DFT results

[r2SCAN] BiSb3Se6, neutral Bi-on-Sb antisite (site 1 of 3) in a sheet, 20-atom cell, from the pure elements (remark: doubtful: it includes the strain energy of another functional's geometry): energy of formation = -0.39 eV
[r2SCAN] Ba4Sn2TiNbO12 in I4/mmm (remark: doubtful: it includes the strain energy of another functional's geometry): enthalpy of mixing ΔH_mix from the P4/mmm end members Ba2SnTiO6 and Ba2SnNbO6 = -11.17 meV/atom
[PET-OMat-S (machine-learned potential)] ZrWS2 in Pmm2, neutral Zr_W, supercell size: 32 atoms, reference: pure elements: energy of formation = -3.53 eV
[SevenNet-l3i5 (machine-learned potential)] Ta3Nb3C2B4 in P-3m1, Cl_C, substituted fraction x = 1/6: substitutional energy = 1.10 eV
[PBEsol] Zr2MoWO10 in Cm, N_O (site 7 of 8), dopant: N, 10%: net μ_spin per cell = 1 μ_B, largest on-site spin moment = 0.404 μ_B
[r2SCAN] Ga2AlAsSb2 (010) in Imm2, 8.6-Å-thick slab: EA = 3.94 eV
[PBE+D3(BJ)] WMoS4 in Pmma, sheet, 3 layers: energy of cleavage = 0.57 J m-2
[rigid-ion Morse (force field)] MgSiO3 (100) in C2/m, 18.8-Å-thick slab: specific surface energy = 0.89 J m-2
[PBEsol] TaSiC2 in P3m1, vanadium replacing Si (site 3 of 3), substituted fraction x = 1/9: near-Fermi-level density of states (DOS, window half-width ≈ 0.4 eV) = 0.316 states/eV per atom
[PBE0@PBE] Sb2S3 in Pnma, two-dimensional structure, 2-layer: calculated E_g (direct) = 2.542 eV; vs measured: bulk Sb2S3 (Pnma): smallest direct gap 1.72 eV (single crystal, direct, optical absorption)
[PBE] NaAgN2O4 in Cm, C_N (site 2 of 2), dopant: C, 12.5%: net μ_spin per cell = 1 μ_B, largest on-site spin moment = 0.261 μ_B
[HSEsol] Sb2SSeTe (010) in P2_1/m, 4.1-Å-thick slab: ionization potential = 5.84 eV